First-principles data

Compound & System & Theory & Remark & Mg 2p3/2 binding energy (referenced to the vacuum level of the adsorbate-free surface, calibrated to one measured line) [eV] \\
\hline
hydroxylated MgO(111), with 13.1 bridging OH per nm² & Mg atom (in C5H5MgO3; bonded to C, and to 3 O of the surface) of the adsorbed product of the step O-Mg(C5H5)* + O3 → O-Mg(C5H5O3)* (earlier: MgCp2 binds at O-H and loses Cp as CpH), coverage 1.09 per nm² & PBEsol ΔSCF on r2SCAN+rVV10 geometries & its lab check passed, but had no case like this; its calibration, in a metal, may not carry over; the product may have lower forms & 52.05 \\